Simulation summary

formula & space group & theory & remark & mixing enthalpy with respect to I4/mmm Mg$_3$Al and I4/mmm Au$_3$Al [meV per atom] \\
\hline
orthorhombic MgAu$_5$Al$_2$ & #65 & DFT-LDA & doubtful: it includes the strain energy of another functional's geometry & -163.2 \\
tetragonal MgAu$_2$Al & #139 & DFT-LDA & doubtful: it includes the strain energy of another functional's geometry & -360.0 \\